crystal & symmetry & theory & Debye sound velocity [km/s] & highest acoustic velocity v$_{max}$ over all propagation directions [km/s] & min. single-crystal sound speed (all directions) [km/s] & longitudinal acoustic impedance of the polycrystalline aggregate [MRayl] & minimum lattice thermal conductivity at 300 K (Cahill model) [W/m-K] \\
\hline
Sr$_{2}$ZrO$_{4}$ & P4$_{2}$/ncm & DFT (r2SCAN) & 3.79 & 6.76 & 2.92 & 32.1 & 1.01 \\